Task: estimate the detailed balance with unit sticking on optB88-vdW//rev-vdW-DF2 result for Rh(C5H7O2)(CO)2 adsorbed on rhodium (111) (acac: acetylacetonate) (remark: the same calculation in rev-vdW-DF2 missed its lab check on binding energies).
Answer: log10(k_des/s⁻¹) at 200 °C -15.3, log10(k_des/s⁻¹) at 300 °C -9.3 and log10(k_des/s⁻¹) at 400 °C -5.0

Q: What does detailed balance with unit sticking on rev-vdW-DF2 give for Mo(N(CH3)2)4 adsorbed on Mo(321) (remark: this method missed its lab check on binding energies; some starts fell apart, so it may be short-lived)?
A: The log10(k_des/s⁻¹) at 200 °C is -23.7, the log10(k_des/s⁻¹) at 300 °C is -15.7 and the log10(k_des/s⁻¹) at 400 °C is -10.2.

Task: estimate the detailed balance with unit sticking on optB88-vdW//rev-vdW-DF2 result for atomic Cl surface species on the Al-terminated (110) face of Al3Ta (remark: the same calculation in rev-vdW-DF2 missed its lab check on binding energies).
Answer: log10(k_des/s⁻¹) at 200 °C -27.0, log10(k_des/s⁻¹) at 300 °C -19.8 and log10(k_des/s⁻¹) at 400 °C -14.8

Q: What does detailed balance with unit sticking on r2SCAN+rVV10//rev-vdW-DF2 give for AlCpI2 adsorbed on Al/Ni-terminated NiAl(110) (remark: the same calculation in rev-vdW-DF2 missed its lab check on binding energies; some starts fell apart, so it may be short-lived)?
A: The log10(k_des/s⁻¹) at 200 °C is -3.2, the log10(k_des/s⁻¹) at 300 °C is 0.3 and the log10(k_des/s⁻¹) at 400 °C is 2.8.

Q: What does detailed balance with unit sticking on r2SCAN+rVV10//rev-vdW-DF2 give for MoOI4 adsorbed on the Si-terminated (112) surface of tetragonal MoSi2 (remark: the same calculation in rev-vdW-DF2 missed its lab check on binding energies; the surface itself rearranges; some starts fell apart, so it may be short-lived)?
A: The log10(k_des/s⁻¹) at 200 °C is -30.8, the log10(k_des/s⁻¹) at 300 °C is -22.2 and the log10(k_des/s⁻¹) at 400 °C is -16.3.

Task: estimate the detailed balance with unit sticking on r2SCAN+rVV10//rev-vdW-DF2 result for SiF(CH3)3 adsorbed on Ru(0001) (remark: the same calculation in rev-vdW-DF2 missed its lab check on binding energies).
Answer: log10(k_des/s⁻¹) at 200 °C 9.2, log10(k_des/s⁻¹) at 300 °C 10.3 and log10(k_des/s⁻¹) at 400 °C 11.0

Task: estimate the detailed balance with unit sticking on RPBE//rev-vdW-DF2 result for SiBr2 adsorbed on Si-terminated C54-TiSi2(111) (remark: the same calculation in rev-vdW-DF2 missed its lab check on binding energies; some starts fell apart, so it may be short-lived).
Answer: log10(k_des/s⁻¹) at 200 °C 4.5, log10(k_des/s⁻¹) at 300 °C 6.6 and log10(k_des/s⁻¹) at 400 °C 8.1

Task: estimate the detailed balance with unit sticking on optB88-vdW//rev-vdW-DF2 result for SiFI3 surface species on a NbSi2(10-12) slab with silicon termination (remark: the same calculation in rev-vdW-DF2 missed its lab check on binding energies).
Answer: log10(k_des/s⁻¹) at 200 °C 9.2, log10(k_des/s⁻¹) at 300 °C 10.5 and log10(k_des/s⁻¹) at 400 °C 11.4

Q: What does detailed balance with unit sticking on r2SCAN+rVV10//rev-vdW-DF2 give for Ru(C6H6)(chd) adsorbed on Al-terminated RuAl(100) (chd: 1,3-cyclohexadiene) (remark: the same calculation in rev-vdW-DF2 missed its lab check on binding energies)?
A: The log10(k_des/s⁻¹) at 200 °C is 10.7, the log10(k_des/s⁻¹) at 300 °C is 11.8 and the log10(k_des/s⁻¹) at 400 °C is 12.5.

Task: estimate the detailed balance with unit sticking on rev-vdW-DF2 result for Al(CH3)3 on the mixed aluminum/cobalt-terminated CoAl (110) surface (remark: this method missed its lab check on binding energies; some starts fell apart, so it may be short-lived).
Answer: log10(k_des/s⁻¹) at 200 °C 5.2, log10(k_des/s⁻¹) at 300 °C 7.5 and log10(k_des/s⁻¹) at 400 °C 9.0

Task: estimate the detailed balance with unit sticking on r2SCAN+rVV10//rev-vdW-DF2 result for C2H4 surface species on a Mo3Si(110) slab with silicon termination (remark: the same calculation in rev-vdW-DF2 missed its lab check on binding energies).
Answer: log10(k_des/s⁻¹) at 200 °C 7.9, log10(k_des/s⁻¹) at 300 °C 9.4 and log10(k_des/s⁻¹) at 400 °C 10.4

Task: estimate the detailed balance with unit sticking on r2SCAN+rVV10//rev-vdW-DF2 result for CO surface species on a CoSi2(111) slab with silicon termination (remark: the same calculation in rev-vdW-DF2 missed its lab check on binding energies).
Answer: log10(k_des/s⁻¹) at 200 °C -1.9, log10(k_des/s⁻¹) at 300 °C 1.2 and log10(k_des/s⁻¹) at 400 °C 3.3

Task: estimate the detailed balance with unit sticking on rev-vdW-DF2 result for AlCl2I adsorbed on Al/Ir-terminated IrAl(110) (remark: this method missed its lab check on binding energies).
Answer: log10(k_des/s⁻¹) at 200 °C -11.0, log10(k_des/s⁻¹) at 300 °C -6.2 and log10(k_des/s⁻¹) at 400 °C -2.8

Task: estimate the detailed balance with unit sticking on rev-vdW-DF2 result for SiF3N(CH3)2 adsorbed on Si-terminated NiSi2(111) (remark: this method missed its lab check on binding energies).
Answer: log10(k_des/s⁻¹) at 200 °C 12.3, log10(k_des/s⁻¹) at 300 °C 13.0 and log10(k_des/s⁻¹) at 400 °C 13.5

Q: What does detailed balance with unit sticking on optB88-vdW//rev-vdW-DF2 give for AlH(CH3)Br adsorbed on Al/Sc-terminated Al3Sc(111) (remark: the same calculation in rev-vdW-DF2 missed its lab check on binding energies; some starts fell apart, so it may be short-lived)?
A: The log10(k_des/s⁻¹) at 200 °C is -1.2, the log10(k_des/s⁻¹) at 300 °C is 2.0 and the log10(k_des/s⁻¹) at 400 °C is 4.2.

Q: What does detailed balance with unit sticking on rev-vdW-DF2 give for AlBrI2 on Al-terminated gamma-TiAl(110) (remark: this method missed its lab check on binding energies; some starts fell apart, so it may be short-lived)?
A: The log10(k_des/s⁻¹) at 200 °C is -5.8, the log10(k_des/s⁻¹) at 300 °C is -1.8 and the log10(k_des/s⁻¹) at 400 °C is 1.0.

Task: estimate the detailed balance with unit sticking on optB88-vdW//rev-vdW-DF2 result for CH2CHCHCCH2 adsorbed on Si-terminated PtSi(011) (axes b < a < c) (remark: the same calculation in rev-vdW-DF2 missed its lab check on binding energies).
Answer: log10(k_des/s⁻¹) at 200 °C -11.6, log10(k_des/s⁻¹) at 300 °C -6.3 and log10(k_des/s⁻¹) at 400 °C -2.7

Q: What does detailed balance with unit sticking on rev-vdW-DF2 give for Al(acac)I2 adsorbed on Al-terminated θ-CuAl2(001) (acac: acetylacetonate) (remark: this method missed its lab check on binding energies; an adsorbate has partly split)?
A: The log10(k_des/s⁻¹) at 200 °C is -4.1, the log10(k_des/s⁻¹) at 300 °C is 0.1 and the log10(k_des/s⁻¹) at 400 °C is 3.0.

Task: estimate the detailed balance with unit sticking on rev-vdW-DF2 result for Cu(P(CH3)3)Cp adsorbed on Cu(111) (remark: this method missed its lab check on binding energies).
Answer: log10(k_des/s⁻¹) at 200 °C 5.0, log10(k_des/s⁻¹) at 300 °C 7.2 and log10(k_des/s⁻¹) at 400 °C 8.6

Q: What does detailed balance with unit sticking on optB88-vdW//rev-vdW-DF2 give for CH2CHOH/Ir(111) (remark: the same calculation in rev-vdW-DF2 missed its lab check on binding energies)?
A: The log10(k_des/s⁻¹) at 200 °C is 3.3, the log10(k_des/s⁻¹) at 300 °C is 6.0 and the log10(k_des/s⁻¹) at 400 °C is 7.8.